r2SCAN run on Nb₄Ca₄O₁₁N [Pm], spin-unpolarized finished: calculated band gap = 0.00 eV